Within r2SCAN+SOC, CuAu-ordered GaAs$_{0.5}$Sb$_{0.5}$ (P-4m2, tetragonal) (+2.4% isotropic strain within the (001) plane) is found to have an energy relative to the unstrained cell of 8.982 meV/atom and a mean in-plane stress, positive in tension of 2.230 GPa.

Within PBE, YSc$_4$N$_5$ (C2/m, monoclinic) (-1.5% isotropic strain within the (010) plane) is found to have an energy relative to the unstrained cell of 7.753 meV/atom and a mean in-plane stress, positive in tension of -6.748 GPa.

Within r²SCAN, ordered Mg$_{0.5}$Zn$_{0.5}$O (Pmc2$_1$, orthorhombic) (under uniaxial strain of +0.8% in the [100] direction) is found to have an energy relative to the unstrained cell of 0.282 meV/atom and a uniaxial stress, positive in tension of 0.980 GPa.

Within PET-OMat-S (machine-learned potential), ZrRuC (P-62m) (+2.4% biaxial strain in the (11-20) plane, other dimensions held) is found to have an energy relative to the unstrained cell of 23.43 meV/atom and a mean in-plane stress, positive in tension of 11.65 GPa.

Within MACE-MPA-0 (machine-learned potential), ZrMoN$_2$ (P-6m2, hexagonal) (+1.5% isotropic strain within the (0001) plane) is found to have an energy relative to the unstrained cell of 7.680 meV/atom and a mean in-plane stress, positive in tension of 7.080 GPa.

Within MACE-MPA-0 (machine-learned potential), MnFeNi2 (P4/mmm) (-1% biaxial strain in the (001) plane) is found to have an energy relative to the unstrained cell of 1.717 meV/atom and a mean in-plane stress, positive in tension of -2.433 GPa.

Within MACE-MPA-0 (machine-learned potential), MgZn5O6 (R3) (+2% biaxial strain in the (0001) plane, other dimensions held) is found to have an energy relative to the unstrained cell of 8.535 meV/atom and a mean in-plane stress, positive in tension of 5.261 GPa.

Within r²SCAN, Cs2TaNbO6 (Pmm2) (-1.2% biaxial strain in the (001) plane) is found to have an energy relative to the unstrained cell of 3.242 meV/atom and a mean in-plane stress, positive in tension of -2.326 GPa.